According to r2SCAN+rVV10, the reaction [C2H5O]* + Hf(NMe2)4 → NMe2* + [C2H5O]Hf(NMe2)3 (Hf(NMe2)4 = tetrakis(dimethylamido)hafnium) at a full inhibitor layer of ethanol (bound by EtOH + OH* → C2H5O* + H2O; 4.7 per nm²) on a-Ta₂O₅ (4.7 OH/nm²) (1.27 nm² cell) (remark: not checked against measurements; one patch of a glass that a learned potential made; the slab has a lower form) has a reaction energy from the separated reactants to the separated products of -0.20 eV.

According to r2SCAN+rVV10//rev-vdW-DF2, TaH₃(ads) → TaH₂(ads) + H(ads) on Si-terminated TaSi₂(10-12) (remark: this method puts whole depositions too far uphill; the surface itself rearranges) has a reaction energy with each species adsorbed separately of -0.17 eV.

According to RPBE//rev-vdW-DF2, Rh(CH₂CHCH₂)(CO)₂* dissociation into Rh(CO)₂* and CH₂CHCH₂* on the Al/Rh-terminated RhAl(110) surface (remark: this method puts whole depositions too far uphill) has a reaction energy with each species adsorbed separately of -0.15 eV.

According to r2SCAN+rVV10, the reaction N-H* + Ru(PhEt)(Et-chd) → N-Ru(Et-chd)(PhEt·H)* (Ru(PhEt)(Et-chd) = (1-ethyl-1,4-cyclohexadiene)(ethylbenzene)ruthenium) at a full inhibitor layer of acetic acid (bound by AcOH + NH2* → C2H3O2* + NH3; 4.3 per nm²), less one molecule per cell, on amorphous Si₃N₄ with 4.3 NH₂ and 4.3 NH per 100 Å² of surface (1.16 nm² cell) (remark: not checked against measurements; its edge-sharing tetrahedra may be unusually reactive; one patch of a glass that a learned potential made; the slab has a lower form) has an E(adsorbed products) − E(separated reactants) of 0.89 eV.

At the RPBE//rev-vdW-DF2 level, the reaction NbCp(CO)4* → NbCp(CO)3* + CO* on Si-terminated NbSi2(10-12) (remark: this method puts whole depositions too far uphill; the surface itself rearranges) shows a reaction energy with each species adsorbed separately of -1.50 eV.

According to rev-vdW-DF2//r2SCAN+rVV10, the etch step *MoF3 + *F → MoF4(g) (the Mo is an adatom, and takes F from the terrace) on Mo(110) whose terrace holds 0.9 F atoms per nm² (1.12 nm² cell) (remark: not checked against measurements; its electronic state is in doubt; the path was followed in a higher electronic state) has an E_rxn to the adsorbed product state of 0.04 eV.

According to RPBE//rev-vdW-DF2, the surface reaction CH₃N(CH₂)CH₃* → CH₃N(CH)CH₃* + H* on the Ni-terminated δ-Ni₂Si(100) surface (axes b < a < c) (remark: not checked against measurements) has a reaction energy with each species adsorbed separately of 0.20 eV.

At the rev-vdW-DF2 level, the elementary step CCHCHCHC* + * → CHCHCHC* + C* on Ir(111) (remark: not checked against measurements) shows a reaction energy with each species adsorbed separately of 0.59 eV.

At the rev-vdW-DF2//r2SCAN+rVV10 level, the etch step *AuF + *F → AuF2(g) (the Au is an adatom, and takes F from the terrace) on Au(111) whose terrace holds 7.7 F atoms per nm² (1.16 nm² cell) (remark: not checked against measurements; the initial surface has a lower form) shows an E_rxn to the adsorbed product state of -1.04 eV and a reaction energy to the adsorbed product in its lowest form found of -1.13 eV.

According to r2SCAN+rVV10//rev-vdW-DF2, the reaction CH2C(C)CCCH* → CH2C(C)C* + CHC* on Ru(10-15) (remark: not checked against measurements) has a reaction energy with each species adsorbed separately of -0.75 eV.

According to r2SCAN+rVV10, the reaction Hf(NMe2)4 → C8H23HfN4* + H* (by C-H scission; Hf(NMe2)4 = tetrakis(dimethylamido)hafnium) at a full inhibitor layer of methanethiol (bound by MeSH → CH3S* + ½ H2; 6.1 per nm²) on bare Cu(111) (1.48 nm² cell) (remark: not checked against measurements; other bonds change too; the inhibitors move aside, over an unknown barrier) has an E(adsorbed products) − E(separated reactants) of 0.27 eV.

According to RPBE//rev-vdW-DF2, BHBr₂* dissociation to BBr₂* + H* at the (110) surface of tungsten (remark: not checked against measurements) has a reaction energy with each species adsorbed separately of 0.11 eV.

According to RPBE//rev-vdW-DF2, the reaction H2* + I* → HI* + H* on Al/Sc-terminated Al3Sc(111) (remark: not checked against measurements) has a reaction energy with each species adsorbed separately of 1.16 eV.

At the RPBE//rev-vdW-DF2 level, I loss from SiI₃OC(CH₃)(CHC(CH₃)(O))* to give SiI₂OC(CH₃)(CHC(CH₃)(O))* + I* on RhSi(011) (MnP-type, Si-terminated, axis convention b < a < c) (remark: not checked against measurements; a lower, chelated state may have been missed) shows a reaction energy with each species adsorbed separately of -1.16 eV.

At the optB88-vdW//rev-vdW-DF2 level, the reaction RhF* → Rh* + F* on Rh(111) precovered with 23.8 B per nm² (1.01 nm² cell) (remark: this method puts whole depositions too far uphill; the surface itself rearranges; a bond is so stretched that an adsorbate may be little more than its pieces; the layer rearranges into a lower form than its reference; an adsorbed state may be short-lived; the layer has a lower arrangement that the search missed) shows a reaction energy with each species adsorbed separately of -1.45 eV.

At the RPBE//rev-vdW-DF2 level, the reaction W(C6H6)2* → W(C6H6)* + C6H6* on Si-terminated tetragonal WSi2(112) (remark: this method puts whole depositions too far uphill) shows a reaction energy with each species adsorbed separately of -3.16 eV.